{"formula": "ZrMoCSi", "sg": "R3m", "xc": "PET-MAD-S 1.6 (machine-learned potential)", "elastic constant C44 [GPa]": 106.6, "Poisson's ratio (Hill average)": 0.287, "longitudinal speed of sound in a polycrystal [km/s]": 6.918, "transverse speed of sound in a polycrystal [km/s]": 3.783, "elastic Debye temperature [K]": 515.6}
{"formula": "TiSiC2", "sg": "P3m1", "xc": "PET-OMat-S+D3(BJ) (machine-learned potential)", "elastic constant C44 [GPa]": 22.66, "Poisson's ratio (Hill average)": 0.349}